Q: What does DFT (r2SCAN) give for InP6N11 in C2/m?
A: The high-frequency dielectric constant ε$_{∞}$ (r2SCAN) is 4.60.

Task: estimate the r²SCAN+rVV10 result for the (10-14) surface of RbScTeSe in R3m.
Answer: surface energy σ 0.4 J/m2

Q: What does DFT (r2SCAN) give for Ga$_{7}$Pd$_{3}$ in Im$\bar{3}$m, cubic?
A: The magnetic moment per atom is 0.0 μB per atom.

Q: What does DFT (r2SCAN) give for Ta$_{7}$Ba$_{8}$O$_{24}$ in P$\bar{3}$m1, trigonal?
A: The mass per unit volume is 8.30 g/cm³, the ΔE vs. competing phases is 13 meV per atom, the cohesive energy (E$_{coh}$) is 6.85 eV atom⁻¹ and the total DOS at the Fermi energy is 0.11 per eV per atom.